Simulation summary

ZrSe2Br2 (C2/m) by DD-RSH-CAM → theoretical largest spacing between adjacent energy levels near the Fermi level 2.454 eV, theoretical highest occupied to lowest unoccupied eigenvalue gap 2.454 eV
Bi<sub>2</sub>S<sub>4</sub>Sb<sub>4</sub>Te<sub>5</sub> (Cm, no. 8) by HSE06+D3(BJ) → theoretical band gap 0.39 eV
CaCu<sub>2</sub>Ga<sub>4</sub>Y (Amm2, no. 38), (110) surface, 8.9 Å thick film by r2SCAN → surface energy σ 1.31 J/m^2
CGe<sub>2</sub>Si<sub>3</sub> (P3m1, no. 156), neutral germanium vacancy defect (site 2 of 2), supercell of 24 atoms by GFN1-xTB (tight binding) → average DOS within approximately ±0.4 eV of the Fermi level 0.338 states/eV per atom
AlC<sub>2</sub>Ta<sub>3</sub> (P6<sub>3</sub>/mmc, no. 194) by HSE03 → average DOS within approximately ±0.4 eV of the Fermi level 0.141 states/eV per atom
Hf4SSe5Te2 (P3m1), neutral Se-on-Te antisite (site 1 of 2), 36-atom cell, from the pure elements by r²SCAN+D3(BJ) → defect formation energy -0.92 eV
Ge<sub>2</sub>PtS<sub>2</sub>Te<sub>2</sub> (C2/m, no. 12) by PET-OMAD-S+D3(BJ) (machine-learned potential) (remark: doubtful: it relaxed to a cell whose proportions differ from the given one's by over 8%) → isotropic shear modulus μ (Hill approximation) 29.61 GPa, E<sub>Hill</sub> 74.05 GPa, ν<sub>H</sub> 0.250
Al<sub>3</sub>InN<sub>6</sub>Sc<sub>2</sub> (P-3m1, no. 164), neutral indium-on-scandium antisite, 48-atom host supercell, chemical potentials taken from the elemental phases by optPBE-vdW (remark: doubtful: it includes the strain energy of another functional's geometry) → defect formation energy 5.15 eV
Mo<sub>2</sub>Nb<sub>3</sub>Ru, slab model of the (010) surface, thickness ≈ 14 Å, indexed as {110} in the underlying cubic cell, Ag substituted for the outermost Ru by r2SCAN → average DOS within approximately ±0.2 eV of the Fermi level 0.628 states/eV per atom
Ag<sub>2</sub>Ca<sub>3</sub>F<sub>8</sub> (P2/m, no. 10) by HSE06 → theoretical minimum direct energy gap 4.454 eV
PtPdNi2Ge4 (Pm) by SCAN+rVV10 → average DOS within approximately ±0.4 eV of the Fermi level 0.297 states/eV per atom
Cu2In2Sb (C2/m), (100) surface, 12.9 Å film by HSE06 → work function 4.07 eV